the gas-phase dissociative ionization e⁻ + AlMe2(NMe2) → AlMe(NMe2)⁺ + CH3 + 2 e⁻ by ωB97M-V//ωB97X-D3(BJ) (remark: not checked against measurements) -> thermodynamic threshold (T = 0 K) 9.80 eV
the gas-phase dissociative ionization e⁻ + BCl(NEtMe) → B(NEtMe) + Cl⁺ + 2 e⁻ by r2SCAN-D4//ωB97X-D3(BJ) (remark: not checked against measurements) -> thermodynamic threshold (T = 0 K) 17.17 eV
gas-phase dissociative ionization e⁻ + TaMe3 → TaMe2 + CH3⁺ + 2 e⁻ by B2GP-PLYP-D3(BJ)//ωB97X-D3(BJ) (remark: not checked against measurements; a ground state's spin is unsure; spin-contaminated) -> thermodynamic threshold (T = 0 K) 12.89 eV
gas-phase dissociative electron attachment e⁻ + c-C4HF7 → C4HF6⁻ (SMILES F[C]1C(F)C(F)(F)C1(F)F) + F, parent molecule: heptafluorocyclobutane by r2SCAN-D4//ωB97X-D3(BJ) (remark: not checked against measurements) -> thermodynamic threshold (T = 0 K) 2.16 eV